Computed values

cadmium(II) chloride, indium-for-cadmium substitution in a sheet, with 8.33% indium by DFT (PBEsol) (remark: doubtful) -> total magnetization of the cell 1 Bohr magnetons, maximum site-projected spin moment 0.385 Bohr magnetons
ordered InAs0.5Sb0.5 in P-4m2, no. 115, neutral vacancy on the antimony sublattice, 32-atom host supercell by DFT (PBEsol) (remark: doubtful) -> total magnetization of the cell 0.213 Bohr magnetons, maximum site-projected spin moment 0.017 Bohr magnetons
perovskite cesium cadmium fluoride, oxygen-for-fluorine substitution, with 4.17% oxygen by DFT (PBEsol) -> total magnetization of the cell 1 Bohr magnetons, maximum site-projected spin moment 0.765 Bohr magnetons
PbFCl-type yttrium oxychloride, zirconium-for-yttrium substitution, 1 out of 8 by DFT (PBEsol) -> total magnetization of the cell 1 Bohr magnetons, maximum site-projected spin moment 0.959 Bohr magnetons
GeSi2O6 in C2, no. 5, aluminum-for-germanium substitution, 1 out of 4 by DFT (PBEsol) -> total magnetization of the cell 1 Bohr magnetons, maximum site-projected spin moment 0.155 Bohr magnetons
SiGe in P3m1, Sb substituting for Si (site 2 of 6), 1 in 18 by DFT (PBE) (remark: doubtful) -> total magnetization of the cell 0.001 Bohr magnetons, maximum site-projected spin moment 0.000 Bohr magnetons
ZrO2 in Ccce, N substituting for O, under -3.6% of biaxial strain in the (110) plane, 6.25% N by DFT (PBE) -> total magnetization of the cell 1 Bohr magnetons, maximum site-projected spin moment 0.518 Bohr magnetons
KBBF (Be2KBO3F2), silicon-for-boron substitution, 1 out of 4 by DFT (PBE) -> total magnetization of the cell 1 Bohr magnetons, maximum site-projected spin moment 0.250 Bohr magnetons
CaPbF4 in R-3m, Sb substituting for Pb, under -1% of biaxial strain in the (0001) plane ({111} on the underlying cubic axes), 1 in 4 by DFT (PBE) -> total magnetization of the cell 1 Bohr magnetons, maximum site-projected spin moment 0.960 Bohr magnetons
Li2TaNbO6 in R3, Sn substituting for Nb, 1 in 4 by DFT-LDA -> total magnetization of the cell 0.967 Bohr magnetons, maximum site-projected spin moment 0.062 Bohr magnetons
NiPtHf2Ge2 in P-4m2, no. 115, gold-for-nickel substitution, 1 out of 4 by DFT (r2SCAN) (remark: doubtful) -> total magnetization of the cell 0.154 Bohr magnetons, maximum site-projected spin moment 0.018 Bohr magnetons
cubic perovskite BZO, indium-for-barium substitution, 1 out of 7 by DFT-LDA -> total magnetization of the cell 0.998 Bohr magnetons
InAlP2 in P3m1, neutral Al vacancy (site 1 of 2), 32-atom cell by PBE+D4 (remark: doubtful: the moment doesn't fit the electron count, so bands are partly filled on this k-mesh) -> total magnetization of the cell 1.556 Bohr magnetons, maximum site-projected spin moment 0.222 Bohr magnetons
ZnCdMg2S4 in Pm, no. 6, antimony-for-sulfur substitution (next to 3 Mg and 1 Zn), 1 out of 16 by DFT (PBEsol) (remark: doubtful) -> total magnetization of the cell 0.332 Bohr magnetons, maximum site-projected spin moment 0.088 Bohr magnetons
Mg3NH3 in Pm-3m, no. 221, lithium-for-magnesium substitution, 1 out of 12 by DFT (PBEsol) (remark: doubtful) -> total magnetization of the cell 0.482 Bohr magnetons, maximum site-projected spin moment 0.068 Bohr magnetons
lithium chromium titanate in Imma, no. 74, neutral lithium on the chromium site, 28-atom host supercell by DFT (PBEsol) (remark: doubtful: the moment doesn't fit the electron count, so bands are partly filled on this k-mesh) -> total magnetization of the cell 2.312 Bohr magnetons, maximum site-projected spin moment 1.921 Bohr magnetons
In5GaTe2Se4 in P3m1, neutral Ga-on-Te antisite (site 2 of 2), 36-atom cell by PBE+D3(BJ) (remark: doubtful) -> total magnetization of the cell 0.333 Bohr magnetons, maximum site-projected spin moment 0.027 Bohr magnetons
BAl3P2As2 in P3m1, no. 156, neutral vacancy on the arsenic sublattice (next to 1 Al and 3 B), 32-atom host supercell by DFT (PBEsol) -> total magnetization of the cell 1.005 Bohr magnetons, maximum site-projected spin moment 0.157 Bohr magnetons
Cd2HgS2Se in P3m1, P substituting for S (next to 3 Cd and 1 Hg), 1 in 12 by DFT (PBE) (remark: doubtful) -> total magnetization of the cell 0.138 Bohr magnetons, maximum site-projected spin moment 0.018 Bohr magnetons
AlFeLa2O6 in R-3, no. 148, neutral vacancy on the lanthanum sublattice, 40-atom host supercell by PBE+U -> total magnetization of the cell 17 Bohr magnetons, maximum site-projected spin moment 4.244 Bohr magnetons
Rh2O3 in R-3c, Pt substituting for Rh, 1 in 16 by DFT (PBEsol) (remark: doubtful) -> total magnetization of the cell 0.331 Bohr magnetons, maximum site-projected spin moment 0.067 Bohr magnetons
SnHfS2Se2 in P3m1, no. 156, neutral tin on the sulfur site (next to 3 Sn), 24-atom host supercell by HSEsol (remark: doubtful) -> total magnetization of the cell 0.489 Bohr magnetons, maximum site-projected spin moment 0.040 Bohr magnetons
Zn2CdMgO4 in Cm, no. 8, iron-for-zinc substitution (site 2 of 2), 1 out of 8 by DFT (PBE) (remark: doubtful: the moment doesn't fit the electron count, so bands are partly filled on this k-mesh) -> total magnetization of the cell 4.473 Bohr magnetons, maximum site-projected spin moment 3.710 Bohr magnetons
ordered ZnSe0.25S0.75 in P-43m, no. 215, gallium-for-zinc substitution, 1 out of 16 by DFT (PBEsol) (remark: doubtful) -> total magnetization of the cell 0.924 Bohr magnetons